Computed values

HSE06 hybrid DFT predicts that a C interstitial defect in amorphous La–Al–O (20 at.% La, 20 at.% Al and 60 at.% O) (site-to-site average) (remark: this method failed its lab check; a learned potential made the glass) has a (2+/1−) CTL above the VBM of 3.57 eV, a (2+/1−) CTL below the CBM of 1.70 eV, a (1−/4−) CTL above the VBM of 3.95 eV, a (1−/4−) CTL below the CBM of 1.32 eV, a (2+/4−) CTL above the VBM of 3.76 eV and a (2+/4−) CTL below the CBM of 1.51 eV.
r2SCAN meta-GGA gives amorphous Si-H-N (35 at.% H and 19 at.% N, balance Si, 1.956 g/cm3) (remark: a learned potential made the glass) a static relative permittivity εr of 7.580.
r2SCAN meta-GGA gives amorphous Si0.13Se0.68S0.19 (remark: a learned potential made the glass) a static relative permittivity εr of 6.904.
r2SCAN+rVV10 predicts that amorphous Ge0.13Te0.25Se0.62 (remark: a learned potential made the glass) has a phonon heat capacity Cv(100 K) in the harmonic approximation of 0.204 kJ/(kg K), a phonon heat capacity Cv(150 K) in the harmonic approximation of 0.236 kJ/(kg K), a phonon heat capacity Cv(200 K) in the harmonic approximation of 0.251 kJ/(kg K), a phonon heat capacity Cv(250 K) in the harmonic approximation of 0.259 kJ/(kg K), a phonon heat capacity Cv(300 K) in the harmonic approximation of 0.264 kJ/(kg K) and a phonon heat capacity Cv(400 K) in the harmonic approximation of 0.269 kJ/(kg K).